Calculated properties

Crystal; System; Method; Remark; Result
adsorbed BCl₃ on clean IrO₂(110); adsorbed without dissociation, 0.83/nm²; vdW-DF2; "the same calculation in r2SCAN+rVV10 missed its lab check; the thin slab distorts; at best metastable, as a reacted form is lower in r2SCAN+rVV10"; adsorption energy (negative if bound) -1.33 eV
Al(CH₃)₂F_ads on platinum (111); -; RPBE//rev-vdW-DF2; "the same calculation in rev-vdW-DF2 missed its lab check; a bond is so stretched that an adsorbate may be little more than its pieces"; "adsorption energy E_ads (negative = bound) -1.09 eV; E_f (vs. Al(s), CH₄(g), HF(g), H₂(g)) -1.06 eV"